Sc6Co2NiPt3 (I4mm)
functional: HISS
calculated bandgap energy: 0.00 eV

Zr3HfCN3 (P4mm)
functional: DFT-PBEsol
enthalpy of formation: -1.70 eV/atom

orthorhombic cadmium stannate, +2.4% (100) biaxial strain
functional: evGW@r2SCAN
calculated min. direct gap: 1.826 eV

Nb3S2 (I4/mmm)
functional: vdW-DF2
N(E) within ~0.4 eV of E_F: 0.599 states/eV per atom